{"compound": "SnAt2", "space_group": "P63mc", "system": "sheet, 2 layers", "method": "r2SCAN", "directional harmonic mean hole mass ⟨1/m_h*⟩⁻¹ [m₀]": 1.044}
{"compound": "GaAl2PSb2", "space_group": "Cm", "method": "r2SCAN", "remark": "doubtful", "directional harmonic mean hole mass ⟨1/m_h*⟩⁻¹ [m₀]": 0.203}
{"compound": "CsKPtTe2", "space_group": "Imm2", "method": "mBJ", "directional harmonic mean hole mass ⟨1/m_h*⟩⁻¹ [m₀]": 1.136}
{"compound": "InGaSeTe", "space_group": "P6_3mc", "method": "MS1", "directional harmonic mean hole mass ⟨1/m_h*⟩⁻¹ [m₀]": 0.262}
{"compound": "W3MoS8", "space_group": "Pm", "method": "rev-vdW-DF2", "directional harmonic mean hole mass ⟨1/m_h*⟩⁻¹ [m₀]": 0.705}
{"compound": "bismuth selenide chloride", "space_group": "Pnma", "method": "r2SCAN+D4", "directional harmonic mean hole mass ⟨1/m_h*⟩⁻¹ [m₀]": 1.256}
{"compound": "Sr4CaS5", "space_group": "I4/mmm", "method": "r2SCAN+rVV10", "directional harmonic mean hole mass ⟨1/m_h*⟩⁻¹ [m₀]": 0.554}
{"compound": "BaPb2Sc4O9", "space_group": "R-3m", "method": "LDA", "directional harmonic mean hole mass ⟨1/m_h*⟩⁻¹ [m₀]": 1.587}
{"compound": "Ag2GeS2Te", "space_group": "Imm2", "method": "r2SCAN", "directional harmonic mean hole mass ⟨1/m_h*⟩⁻¹ [m₀]": 0.190}
{"compound": "ZrS2Br2", "space_group": "P-1", "system": "2D sheet, 1 layer", "method": "r2SCAN+D3(BJ)", "directional harmonic mean hole mass ⟨1/m_h*⟩⁻¹ [m₀]": 6.275}
{"compound": "SrPbHf2O6", "space_group": "Cm", "method": "SCAN", "directional harmonic mean hole mass ⟨1/m_h*⟩⁻¹ [m₀]": 1.644}
{"compound": "Cd4ZrTiO8", "space_group": "P222_1", "method": "PBEsol", "directional harmonic mean hole mass ⟨1/m_h*⟩⁻¹ [m₀]": 1.590, "median ħω of optical transitions [eV]": 6.192, "excess enthalpy over a mechanical mixture of P4322 Cd2TiO4 and P4322 Cd2ZrO4 [meV per atom]": 3.653}
{"compound": "SrCaGe", "space_group": "F-43m", "method": "r2SCAN", "directional harmonic mean hole mass ⟨1/m_h*⟩⁻¹ [m₀]": 0.629}
{"compound": "SrCa2N2", "space_group": "P-3m1", "method": "LDA", "directional harmonic mean hole mass ⟨1/m_h*⟩⁻¹ [m₀]": 1.440}
{"compound": "nickel metasilicate", "space_group": "C2/c", "method": "r2SCAN", "remark": "doubtful", "directional harmonic mean hole mass ⟨1/m_h*⟩⁻¹ [m₀]": 2.008}
{"compound": "Be3HgZn2Te6", "space_group": "Cm", "method": "PBEsol", "directional harmonic mean hole mass ⟨1/m_h*⟩⁻¹ [m₀]": 0.441}